NbO2 (Pa-3) by GGA-PBEsol => calculated bandgap energy 0.00 eV [measured: NbO2 (I41/a): band gap 0.88 eV]
orthorhombic O4SnW (Pnna, #52), +0.5% biaxial strain in the (001) plane by HSE (remark: doubtful: two programs disagree under PBEsol) => calculated bandgap energy 2.42 eV [measured: unstrained O4SnW (α, orthorhombic, Pnna): band gap 1.7 eV]
monoclinic Al2As3PSr3 (C2, #5), -1.2% uniaxial strain along [100] by r²SCAN => calculated bandgap energy 1.63 eV
rhombohedral As2GeTe4 (R-3m, #166), +2.4% biaxial strain in the (0001) plane, other dimensions held by HLE17 => calculated bandgap energy 0.47 eV
tetragonal CaHg3La2 (P4/mmm, #123) by HSE => calculated bandgap energy 0.00 eV
monoclinic InN6Y5 (P2/m, #10), +2.4% biaxial strain in the (010) plane by evGW0@r²SCAN => calculated bandgap energy 1.18 eV
Ca2TiPbO6 (Fm-3m) by HSE => calculated bandgap energy 3.73 eV
tetragonal Ga2O6Sr3 (I4/mmm, #139) by MS-B86bl => calculated bandgap energy 1.52 eV
monoclinic ZrO2 (zirconium(IV) oxide) (C2/m, #12), on the lattice of SnO2 by HSE => calculated bandgap energy 5.65 eV [measured: unstrained ZrO2 (phase not stated): band gap 5.7 eV (approximate)]
YPt2Al (P63/mmc) by HSEsol+SOC => calculated bandgap energy 0.00 eV
trigonal SiW2 (P-3m1, #164) by HISS+SOC => calculated bandgap energy 0.00 eV
monoclinic BiIn2S4Sb (P2/m, #10) by r²SCAN+SOC => calculated bandgap energy 0.00 eV
cubic FeSi (iron monosilicide) (Pm-3m, #221), -2% biaxial strain in the (111) plane by GGA-PBEsol => calculated bandgap energy 0.00 eV [measured: unstrained FeSi (B20 (ε), P213): band gap 0.05 eV]
face-centered cubic gold, +1.5% uniaxial strain along [111] by WC => calculated bandgap energy 0.00 eV [measured: unstrained Au (Fm-3m): band gap 0 eV (a metal, no gap)]
tetragonal Zn2NF (zinc nitride fluoride) (I41/amd, #141) by PBEsol+U => calculated bandgap energy 0.90 eV [measured: Zn2NF (phase not stated): band gap 2.8 eV]
monoclinic AsBr2SbSr4 (P2/m, #10) by HSE => calculated bandgap energy 1.67 eV
Hf2GeN4 (I-42d), +1.2% uniaxial strain along [001] by DD-RSH-CAM => calculated bandgap energy 3.17 eV
trigonal GePb2Sn (P3m1, #156), -0.8% biaxial strain in the (0001) plane by HSE03 => calculated bandgap energy 0.00 eV
tetragonal Au2PtZn (P4/mmm, #123), on the lattice of NiAu2Zn by HSE => calculated bandgap energy 0.00 eV
rhombohedral CsBrCl2 (cesium bromodichloride) (R-3m, #166) by vdW-DF2 => calculated bandgap energy 1.92 eV
cubic CNZr8 (Fm-3m, #225) by r²SCAN => calculated bandgap energy 0.00 eV
tetragonal SiW (P4/nmm, #129) by sX-LDA => calculated bandgap energy 0.00 eV
strontium acetylide-I by HSE => calculated bandgap energy 2.98 eV
tetragonal SSeTe2Zn4 (P-42m, #111) by SCAN0 => calculated bandgap energy 2.74 eV